First-principles data

Calculations on W3O7F (#65) with r2SCAN+U yield a field gradient Vzz (F) of 15.7 ×10²¹ V/m² and a field gradient's asymmetry (F) of 0.03.
Calculations on ScHf3Rh4 (#47) with r²SCAN yield a permittivity at 633 nm (ε1) of -4.4 and a permittivity at 633 nm (ε2) of 10.